titanium disilicide (TiSi2) in Cmcm, migration of the nitrogen interstitial, in the fastest direction, along [001], under 1 bar of N2, as if the solution stayed dilute and no compound formed by RPBE + harmonic transition-state theory on rescaled r²SCAN geometries and vibrations (remark: not checked against measurements; an unconverged hop may be higher) → log10 of the permeability in atoms/(m s) (100 °C) -15.7, log10 of the permeability in atoms/(m s) (400 °C) -0.7, log10 of the permeability in atoms/(m s) (800 °C) 6.3
dried amorphous SiO2, with strained, exposed Si and 1.4 free OH per nm², C atom (in C2H8NSi; bonded to 3 H and N; one of 2 alike) of reacted SiH3(NMe2) (split into C2H8NSi (on O) and H (on Si)), coverage 0.69 per nm² by PBEsol ΔSCF on r²SCAN+rVV10 geometries (remark: not checked against measurements; one small patch, and a learned potential made the glass; the surface is metastable, as it has a lower form; other products may be lower) → core-level C 1s binding-energy shift (relative to C bonded to 3 H and N in gaseous SiH3(NMe2)) -0.23 eV
(0001) surface of β-Si3N4 with OH and NH coverages of 6.0 and 6.0 nm⁻², C atom (bonded to 3 H and In; one of 3 alike) of intact adsorbed InMe3, coverage 0.67 per nm² by PBEsol ΔSCF on r²SCAN+rVV10 geometries (remark: not checked against measurements; the surface is metastable, as it has a lower form) → core-level C 1s binding-energy shift (relative to C bonded to 3 H and In in gaseous InMe3) -0.63 eV
amorphous oxide with a metal composition of In:Ga:Zn = 5:1:6, In atom (bonded to 6 O; 2.67 Å from the defect) at interstitial H (charge +1; as a hydroxyl; nearest metals In at 2.4 Å, Zn at 2.5 Å, In at 2.6 Å, In at 2.7 Å and In at 3.0 Å) by DFT (r2SCAN) (remark: such values missed their lab check, which had only other elements; a learned potential made the glass) → quadrupole coupling C_Q of ¹¹⁵In 238 MHz, field-gradient asymmetry η 0.80
bare tetragonal SrTiO3(001), TiO2-ended, ordered monolayer of the alcohol C18H38O (R-OH → RO* + H*, R = octadecyl, H* on a surface anion), 4.95 molecules per nm², 3 per cell by optB88-vdW on rev-vdW-DF2 geometries (remark: this kind of calculation missed its lab check; such changes were mostly too negative; protons moved, so the layer isn't quite the equation's product) → change in work function on coating (the step in the vacuum level, with no band bending) -0.91 eV
amorphous ternary oxide containing gallium and zinc in a mole ratio of 1 to 5, O atom (neighbours Ga at 1.85 Å (which has 4 O), Zn at 1.93 Å (4 O), Zn at 2.08 Å (4 O); 2.67 Å from the defect) at interstitial H (charge -1; as H on metal; nearest metals Zn at 1.6 Å, Zn at 1.7 Å, Zn at 2.8 Å, Zn at 3.1 Å and Zn at 3.2 Å) by LAK ΔSCF on r²SCAN geometries (remark: not checked against measurements; a learned potential made the glass; usually not the lowest form at this charge; includes a lasting rearrangement of the glass; without the cell's charged background, about 0.2 eV higher per unit of positive charge) → core-level O 1s binding-energy shift (relative to its element's mean in the defect-free film) -0.27 eV
monoclinic hafnium oxide, hydrogen interstitial defect paired with oxygen-site sulfur, charge 0, spin 1/2, on the O site with 3 Hf at a mean 2.08 Å, about C1 symmetry, nucleus: S with 1 H at 1.84 Å and 3 Hf at 2.39 to 2.57 Å, part of the defect, 1.84 Å from the atom with the most spin by r²SCAN on HSE06 geometries (remark: this charge is never the stable one; the isotropic part lacks core polarization) → isotropic ³³S hyperfine coupling a 33.2 MHz, axial ³³S hyperfine coupling b (A∥ = a + 2b) 31.9 MHz
RhSi in Pnma, Al migration by the vacancy mechanism, on Si's site, paired with a vacancy of Si, axes b < a < c by DFT (r2SCAN) (remark: not checked against measurements; activation energies built on it missed their lab check) → migration barrier (along [010]) 0.92 eV, upper bound on the migration barrier (in all three dimensions) 1.77 eV, top of the highest hop in which the guest moves (above the lowest guest-vacancy pair) 0.85 eV
elementary step SiCl2F2* → SiCl2F* + F* at the Si/Ti-terminated (0001) surface of Ti5Si3 by harmonic transition-state theory on rev-vdW-DF2 (remark: this method missed its lab check on barriers; the program warned about an electronic state; the barrier may be too low, as DFT didn't follow the whole path; it probably has a faster way to split) → log10 of the forward rate constant in s⁻¹ (200 °C) 10.9, log10 of the forward rate constant in s⁻¹ (300 °C) 11.2, log10 of the forward rate constant in s⁻¹ (400 °C) 11.4, log10 of the backward rate constant in s⁻¹ (300 °C, per site at unit coverages) -1.9, log10 of the reaction probability per collision from the gas (300 °C) 0.0
amorphous oxide with a metal composition of In:Ga:Zn = 1:3:2, O atom (neighbours Ga at 1.85 Å (which has 4 O), Ga at 1.88 Å (4 O), Zn at 1.96 Å (4 O); 3.54 Å from the defect) at an O vacancy (charge 0; the missing O was bonded to 1 Ga and 3 Zn; nearest metals Zn at 1.2 Å, Ga at 1.4 Å, Zn at 3.0 Å, Zn at 3.2 Å and Ga at 3.2 Å), 1 eV broadening, energy scale calibrated to ZnO's measured peak by r²SCAN with half a core hole (remark: not checked against measurements; a learned potential made the glass; includes a lasting rearrangement of the glass) → peak cross-section of the O K-edge absorption (1st of 4 peaks) 1.16 Mb, peak cross-section of the O K-edge absorption (2nd of 4 peaks) 1.03 Mb, peak cross-section of the O K-edge absorption (3rd of 4 peaks) 0.53 Mb, peak cross-section of the O K-edge absorption (4th of 4 peaks) 0.47 Mb
Tm-doped polar orthorhombic ZrO2 (Pca2₁) with Tm on 6.25% of cation sites and charge-compensating vacancies on 1.56% of O sites, stress-free, one quasi-random Zr30Tm2O63 cell, uniform polarization reversal with oxygen crossing the cation planes, through Pbcm by DFT-PBEsol (remark: not checked against measurements) → switching barrier 137.7 meV per formula unit, energy of the reversed state relative to the start, with the dopants left in place 2.1 meV per formula unit, spontaneous polarization (half the charge switched along c) 66.3 μC/cm²
zircon (ZrSiO4), arsenic interstitial defect, in the lowest form on its migration path by DFT (r2SCAN) (remark: a rival form or path lies close; not checked against measurements) → relaxation volume (charge +3, Fermi level at the valence band top) 17.6 Å³, relaxation volume (charge +3, Fermi level at the conduction band bottom) 30.8 Å³
amorphous oxide with a metal composition of In:Ga:Zn = 10:1:1, In atom (bonded to 5 O; 3.52 Å from the defect) at an O vacancy holding one H (charge -1; as H on metal; the missing O was bonded to 2 In and 1 Ga; nearest metals In at 1.6 Å, In at 2.1 Å, Ga at 2.4 Å, Zn at 3.6 Å and In at 3.9 Å) by DFT (r2SCAN) (remark: such values missed their lab check, which had only other elements; a learned potential made the glass; it may ionize in a larger cell; metals trap two of the electrons, and in HSE06 such forms are almost never as stable as charge +1) → quadrupole coupling C_Q of ¹¹⁵In 288 MHz, field-gradient asymmetry η 0.85
gaseous WCp2H2, name: bis(cyclopentadienyl)dihydridotungsten by G0W0@ωB97X-D3(BJ)//ωB97X-D3(BJ) (remark: not checked against measurements) → binding energy of occupied level 7 (counted from the highest, with levels of like energy grouped) 12.5 eV, binding energy of occupied level 8 (counted from the highest, with levels of like energy grouped) 13.2 eV, binding energy of occupied level 9 (counted from the highest, with levels of like energy grouped) 14.0 eV, binding energy of occupied level 10 (counted from the highest, with levels of like energy grouped) 14.3 eV, binding energy of occupied level 11 (counted from the highest, with levels of like energy grouped) 17.6 eV, binding energy of occupied level 12 (counted from the highest, with levels of like energy grouped) 18.1 eV
ordered Hf0.5Zr0.5O2 in Pc, hafnium-site silicon paired with oxygen-site nitrogen, polar orthorhombic phase, Hf and Zr in alternate (001) planes, charge +2, spin 1/2, on the O site with 2 Hf and 2 Zr at a mean 2.19 Å, about C1 symmetry, nucleus: O with 1 Hf at 2.05 Å and 2 Zr at 2.05 to 2.13 Å, 2.87 Å from the atom with the most spin by hybrid DFT (HSE06) → isotropic ¹⁷O hyperfine coupling a -3.22 MHz, axial ¹⁷O hyperfine coupling b (A∥ = a + 2b) -1.25 MHz, quadrupole coupling eQVzz/h of ¹⁷O 1.16 MHz, field-gradient asymmetry η 0.88, net spin on the atom (in its Voronoi cell) 0.006 electrons, net p spin on the atom (in its PAW sphere) 0.005 electrons
near-interface O vacancy with 2 N substituted for 2 O beside it, for amorphous Al2O3 on amorphous InGaZnO4, 6.4 Å into the amorphous InGaZnO4 from interface 1 by TASK (remark: one site in one model; a metastable level in HSE06; the glass itself may hold the carrier; includes a wider rearrangement of the stack; an unsure charge correction; the same calculation in HSE06 missed its lab check) → transition level above valence band of amorphous InGaZnO4 (+3/+2) 1.64 eV
gaseous Ru(PF3)5, name: pentakis(trifluorophosphine)ruthenium by binary-encounter-Bethe (BEB) theory on G0W0 levels//ωB97X-D3(BJ) (remark: not checked against measurements) → peak total electron-impact ionization cross section 34.2 Å², electron energy at the peak of the ionization cross section 106 eV
ZnO (wurtzite), Ga content 8.33% of cation sites, compensating cation vacancies 4.17% of cation sites, stress-free, one quasi-random Zn42Ga4O48 cell, uniform polarization reversal through the layered hexagonal structure by DFT (LDA) → spontaneous polarization (half the charge switched along c) 87.1 μC/cm²
gaseous LaMe, name: methyllanthanum by binary-encounter-Bethe (BEB) theory on G0W0 levels//ωB97X-D3(BJ) (remark: not checked against measurements) → total electron-impact ionization cross section at 8 eV 2.89 Å², total electron-impact ionization cross section at 10 eV 4.73 Å², total electron-impact ionization cross section at 12 eV 6.21 Å², total electron-impact ionization cross section at 15 eV 7.94 Å², total electron-impact ionization cross section at 20 eV 9.91 Å², total electron-impact ionization cross section at 30 eV 11.7 Å²
B diffusion along the coincidence interface of Rh(111) with N-terminated wurtzite AlN(000-1), matched at 4:3 surface cells, rotated by 30°, AlN strained by -0.1% and -0.1% by DFT-PBEsol (remark: the same calculation in r2SCAN missed its lab check; an idealized interface) → energy of the substitutional B above the most stable state of B there 0.22 eV, energy of the interstitial B above the most stable state of B there 0.00 eV
amorphous ternary oxide containing gallium and zinc in a mole ratio of 1 to 1, Ga atom (bonded to 4 O; 3.78 Å from the defect) at an O vacancy holding two H (charge 0; as two H on metals; the missing O was bonded to 2 Ga and 1 Zn; nearest metals Ga at 1.7 Å, Ga at 2.0 Å, Zn at 2.4 Å, Zn at 3.0 Å and Zn at 3.3 Å) by HSE06 on r²SCAN geometries (remark: such values missed their lab check; a learned potential made the glass; the sign means little, as η is near 1) → quadrupole coupling C_Q of ⁷¹Ga 13.4 MHz
a single Bi adatom at an A step (with a square microfacet) of Hf(0001) by DFT-PBEsol (remark: the same calculation in r2SCAN+rVV10 missed its lab check on metal adatoms) → adsorption energy at the step's foot, from the free atom (negative if bound) -4.884 eV
the reaction Mo((CH3)3CN)2Cl2* → Mo((CH3)3CN)Cl2* + (CH3)3CN* on Mo(110) precovered with 6.8 Cl per nm², 1.75 nm² cell by RPBE//rev-vdW-DF2 (remark: a ligand has nearly left the adsorbed molecule; the reactant is unbound in this method, so this means little) → activation barrier from the adsorbed reactant 1.01 eV
substitutional F on the O site in amorphous In-Zn-O (In:Zn = 1:3), at an O site originally bonded to Zn at 1.93 Å, Zn at 1.96 Å, In at 2.17 Å, Zn at 2.19 Å, Fermi level at the conduction band minimum, against ½F2 and ½O2 by HISS (remark: a learned potential made the glass; not checked against measurements; one site in one model) → formation energy (charge +1) -0.90 eV